First-principles data

In the lab, MgF2 (P42/mnm) shows a thermal conductivity of 0.151 W/(cm K) (293 K). At the PET-OMat-S (machine-learned potential) level, MgF2 (space group Pa-3) shows an average κ_L at room temperature of 7.747 W m-1 K-1 and a lattice thermal conductivity (κ_xx + κ_yy + κ_zz)/3 at room temperature with one isotope per element of 7.810 W m-1 K-1.
According to HSE06 hybrid DFT, Sn3Ge3SeSTe4 (space group Cm) (remark: doubtful: it includes the strain energy of another functional's geometry) has a mixing energy relative to Sn3Ge3Se2Te4 and Sn3Ge3S2Te4 in the Cm structure of 0.212 meV atom⁻¹.
At the GGA-PBEsol level, the Mn-Fe-Au-Al compound MnFeAuAl3 (space group I4/mmm) shows an atomic volume of 13 Å³ per atom.
At the r2SCAN+D3(BJ)-ATM level, Ca2AlTaO6 (calcium aluminum tantalum oxide) (space group R-3) (remark: without LO-TO splitting) shows a maximum zone-center phonon frequency (no LO-TO splitting) of 876 cm^-1.
At the GGA-PBEsol level, In4AlP3Sb2 (space group Imm2) (pressure: 2 GPa) shows an atomic volume of 27 Å³ per atom.
At the GGA-PBEsol level, the W-Au compound WAu2 (space group Immm) shows an atomic volume of 16 Å³ per atom.
At the r2SCAN meta-GGA level, ScPtZn (space group Cmcm) shows a density of states N(E) averaged over approximately E_F ± 0.2 eV of 0.459 states/eV per atom, a ħω_p (directional average) of 4.955 eV and a direction-averaged ρλ of 13.37 10⁻¹⁶ Ω m².
According to rev-vdW-DF2, SrCaZnAs2 (strontium calcium zinc arsenide) (space group Cmc21) has an effective mass of electrons of 0.10 m_0.
According to GGA-PBEsol, In5N4P (space group R3m) has a Debye temperature from elastic wave velocities of 321.2 K.
According to MACE-MPA-0 (machine-learned potential), Ti2V3Cu (space group R-3m) has a compression modulus of 129 GPa.
At the HSE03+SOC level, the Ti-W-In compound Ti2WIn (space group P4/mmm) (ε_[110] = +3%, uniaxial) shows a density of states N(E) averaged over approximately E_F ± 0.2 eV of 0.488 states/eV per atom, a mean Fermi velocity ⟨v_F⟩ of 3.988 10⁵ m/s, an E_strained − E_unstrained of 10.14 meV atom⁻¹ and a uniaxial tensile stress (negative in compression) of 6.223 GPa.
At the GGA-PBEsol level, CaAuO2 (calcium gold oxide) (space group C2/m) shows a n_∞ (orientational average) of 2.836.
At the DD-r2SCANH+SOC level, Al2GaAsP2 (space group I-4m2) shows a calculated E_gap of 2.4 eV.
At the DFT-LDA level, CuHg2BS4 (space group I-4) shows a m_h* (harmonic average over directions) of 0.178 m_0.
At the GGA-PBEsol level, RbCuS (rubidium copper sulfide) (space group I4/mmm) (I-4m2 symmetry prior to optimization) (remark: without LO-TO splitting) shows a maximum zone-center phonon frequency (no LO-TO splitting) of 423 cm^-1.
According to r2SCAN meta-GGA, inverse spinel Mg2SnO4 (space group Imma) has an E_form of -2.5 eV/atom.